Crystal  System  Method  Remark  Result
a free-standing (011) film of 12 cation layers cut from polar orthorhombic (Pca21) Hf0.5Zr0.5O2  polar axis c, Hf and Zr in alternate planes, with 3 H2O taken up on each face and 1 × (H⁺ taken off on the positive face and H⁺ added on the negative face) per 37 Å² cell  PBEsol on r²SCAN+rVV10 geometries  not checked against measurements; the bare film is only metastable  reaction energy ΔE_rxn for H2O uptake (per cell, bare-film reference, negative if downhill) -10.032 eV
slab model of the tetragonal ZrO2 (110) surface (P42/nmc, free-standing, 6 cation layers)  indices referred to a 3.6 × 3.6 × 5.2 Å cell, 1 O adsorbed as peroxide per 26 Å² surface cell on each side  PBEsol on r²SCAN+rVV10 geometries  not checked against measurements; the bare film is only metastable; it may have no barrier to the lower form; only metastable  reaction energy per O added to the bare film as a peroxide from O2 (negative if favourable) -0.272 eV